Computed values

Calculations on a substitutional lithium impurity at the aluminum site in MgAl2O4 spinel in Fd-3m, cubic with r²SCAN with HSE06 band edges + a polaron self-interaction correction (remark: such peaks were too low in GaN) yield an emission peak if radiative (electron capture at charge -1) of 3.09 eV.
Calculations on a substitutional nitrogen impurity at the oxygen site in PbZrO3 in Pbam, orthorhombic (4f site with 2 Zr neighbours at a mean 2.05 Å) with r²SCAN with HSE06 band edges (remark: such peaks were too low in GaN; this method missed its lab check on levels) yield an emission peak if radiative (electron capture at charge 0) of 2.06 eV.
Calculations on a substitutional gold impurity at the aluminum site in Al7BN8 in Cm, monoclinic (atomically ordered alloy, substitution at the 4b Wyckoff site, 4 neighbouring N atoms, average site–N distance 1.90 Å) with r²SCAN with HSE06 band edges (remark: a charge may not be stable; such peaks were too low in GaN) yield an emission peak if radiative (hole capture at charge -2) of 1.96 eV.
With r²SCAN with HSE06 band edges, we obtain for an interstitial palladium atom in HfZrO4 in P21, monoclinic (chemically ordered alloy) (remark: a lower state may be missing; such peaks were too low in GaN) an emission peak if radiative (electron capture at charge +1) of 1.60 eV.
Calculations on a substitutional platinum impurity at the zinc site in Zn4SeS3 in P-43m, cubic (chemically ordered alloy) with r²SCAN with HSE06 band edges (remark: such peaks were too low in GaN) yield an emission peak if radiative (hole capture at charge -1) of 1.28 eV.